Computed values

Within DFT-r2SCAN, TiCo<sub>5</sub>As in P4/mmm (remark: doubtful) is found to have a density of states within about 0.2 eV of the Fermi level of 0.810 states/eV per atom, a spin polarisation near the Fermi level of -79.60 % and a largest spin moment on one atom of 1.495 μB. Pt7Al in Fm-3m (at 6 GPa) was studied in MS0 (remark: doubtful), where its density of states within about 0.2 eV of the Fermi level equals 0.964 states/eV per atom. Within DFT-r2SCAN, Ta in Im-3m is found to have a density of states within about 0.2 eV of the Fermi level of 1.276 states/eV per atom and a mean Fermi velocity of 6.140 10⁵ m/s. Mn4AuC2As in P-6m2 was studied in DFT-r2SCAN (remark: doubtful), where its density of states within about 0.2 eV of the Fermi level equals 0.368 states/eV per atom. Within DFT-HSE06, Sr<sub>2</sub>CoGe in R3m (uniaxial ε_[0001] = +2%, ε<sub>⊥</sub> = 0) is found to have a density of states within about 0.2 eV of the Fermi level of 0.789 states/eV per atom. Within r2SCAN+SOC, Pb<sub>7</sub>Bi<sub>2</sub> in P-31m (-2.4% isotropic strain within the (0001) plane) (remark: doubtful: the k-mesh, or the interpolation on it, may be too coarse) is found to have a density of states within about 0.2 eV of the Fermi level of 0.652 states/eV per atom, an energy relative to the unstrained cell of 5.088 meV/atom and a mean in-plane stress, positive in tension of -0.458 GPa. Within DFT-r2SCAN, FeCo<sub>2</sub>Pb in Fm-3m (at the lattice parameters of FeCo<sub>2</sub>Ga) is found to have a density of states within about 0.2 eV of the Fermi level of 0.677 states/eV per atom, a mean Fermi velocity of 3.067 10⁵ m/s, a spin polarisation near the Fermi level of -61.02 %, a shear modulus (Hill average) of 107.6 GPa, a Young's modulus (Hill average) of 294.8 GPa and an elastic constant C11 of 451.9 GPa. Ti3In5 in Pmmm was studied in MVS, where its density of states within about 0.2 eV of the Fermi level equals 0.552 states/eV per atom. Ti3Te4 in C2/m (on the lattice of Ga3Te4) was studied in DFT-PBEsol, where its density of states within about 0.2 eV of the Fermi level equals 0.991 states/eV per atom, its spin polarisation near the Fermi level equals 81.23 % and its largest spin moment on one atom equals 1.237 μB. CaPt<sub>2</sub>AlSn in P4/nmm (ε_[110] = +1%, uniaxial) was studied in WC, where its density of states within about 0.2 eV of the Fermi level equals 0.566 states/eV per atom. Within MVS, Sr2YRuO6 in P4/mmm (remark: doubtful) is found to have a density of states within about 0.2 eV of the Fermi level of 0.206 states/eV per atom and a spin polarisation near the Fermi level of 8.29 %. WIn<sub>2</sub>OF<sub>5</sub> in I4mm was studied in optPBE-vdW, where its density of states within about 0.2 eV of the Fermi level equals 0.614 states/eV per atom. Within DFT-PBEsol, Hf<sub>2</sub>ZnO in Cmcm is found to have a density of states within about 0.2 eV of the Fermi level of 0.455 states/eV per atom. MgHg<sub>2</sub>Se<sub>3</sub> in P-3m1 was studied in DFT (LDA), where its density of states within about 0.2 eV of the Fermi level equals 0.460 states/eV per atom. Cs<sub>2</sub>KWBrCl<sub>5</sub> in I4mm was studied in DFT-PBEsol, where its density of states within about 0.2 eV of the Fermi level equals 1.298 states/eV per atom. Within DFT-PBEsol, CaMgSb in I4/mmm (-3% uniaxial strain along [001], other dimensions held) is found to have a density of states within about 0.2 eV of the Fermi level of 0.259 states/eV per atom, an energy relative to the unstrained cell of 7.899 meV/atom and a uniaxial stress, positive in tension of -3.301 GPa.